First-principles data

At the r2SCAN meta-GGA level, the hexagonal InN (10-10) surface (film 15.5 angstroms in thickness) shows a surface energy per unit area of 1.45 J/m2.

According to r2SCAN meta-GGA, neutral B in an interstitial position (B_{i}) in NbTi4N5 (No. 12) (30-atom simulation cell, with respect to the elemental phases) has a defect formation energy of 4.68 eV.

At the r2SCAN meta-GGA level, SnMg2GeO6 (No. 146) shows a calculated largest gap near EF of 3.881 eV and a calculated HOMO-LUMO gap of 3.881 eV.

According to PW91, a neutral Sb-on-Ga antisite (site 4 of 4) in Ga4Al3Sb7 (Cm) (42-atom cell, from the pure elements) (remark: doubtful: it includes the strain energy of another functional's geometry) has a defect formation energy of 1.82 eV.

At the DFT (PBE) level, MgGeO3 (No. 155) shows a lattice constant a of 5.061 Å and a lattice parameter c of 13.51 Å.

At the MACE-MPA-0 (machine-learned potential) level, the CoRh (11-20) surface (No. 187) (film 5.3 angstroms in thickness) shows a surface energy per unit area of 2.30 J/m2.

At the DFT (PBEsol) level, the CaHF (110) surface (No. 216) (film 7.6 angstroms in thickness) shows a CBM depth below vacuum of 0.91 eV.

According to non-SCC DFTB+LJ (tight binding), rhombohedral graphite (C) (R-3m) (remark: doubtful: the k-points may have missed a band edge, or a crossing of bands) has a calculated HOMO-LUMO gap of 0.079 eV.

According to WC, the hcp Cd (10-10) surface (film 10.2 angstroms in thickness) (remark: doubtful: it includes the strain energy of another functional's geometry) has a surface energy per unit area of 0.50 J/m2. Measurements on Cd (phase not stated) find a mean surface energy of 0.67 J/m² (573 K).

At the PBE+D3(BJ) level, a sheet of TaWMoS6 (Cm) (1 layer) shows a density of states within about 0.2 eV of the Fermi energy of 0.361 states/eV per atom.

According to DFT (PBEsol), NiCu2O4 (No. 74) has a density of states within about 0.4 eV of the Fermi energy of 0.672 states/eV per atom.

According to DFT (PBE), the MnNbP (010) surface (No. 62) (film 3.6 angstroms in thickness) has a workfunction of 4.27 eV.